At the DFT (PBE) level, B2 CuZn shows a cell parameter a of 2.958 Å. Experiment gives it a = 2.94 Å (β', B2, phase below 450 °C).

According to SevenNet-l3i5+D3(BJ) (machine-learned potential), BiSbSe2Te [No. 166] has a minimum optical phonon frequency ω_min at the Γ point (imaginary modes negative) of 22.31 1/cm.

At the optB88-vdW level, the (010) surface of PtGe2 [Pnnm] (15.5 Å film) shows a near-Fermi-level density of states (DOS, window half-width ≈ 0.2 eV) of 0.511 states/eV per atom.

At the DFT (PBE) level, C_{N} (next to 4 Ge) in Ge5N8Si [No. 166] (1 in 16) shows a ΔE_sub of 2.94 eV.

According to DFT (PBE), V_{O}^{×} (site 2 of 5) in MgO5Zn4 [No. 160] (30-atom cell, from the pure elements) has a ΔE_f of 5.25 eV.

At the DFT (r2SCAN) level, LaY2AlO6 [Cmc21] (remark: doubtful) shows a directional harmonic mean hole mass ⟨1/m_h*⟩⁻¹ of 2.036 m₀.

At the r2SCAN+rVV10 level, the (010) surface of Ta2O5 [Cmmm] (12.9 Å film) shows an electron affinity of 4.49 eV. In experiments on Ta2O5 (phase not stated), the electron affinity is 3.2 eV.

At the DFT (PBEsol) level, a sheet of Hf2ZrSeS5 shows a mean nearest-neighbour distance of 2.539 Å, an out-of-plane distance between the outermost atoms of 3.282 Å, a cell parameter a of 7.259 Å, a b-axis length of 9.577 Å, a mean separation ⟨d⟩ between sulfur and its 3 closest neighbors of 2.532 Å and a mean separation ⟨d⟩ between selenium and its 3 closest neighbors of 2.673 Å.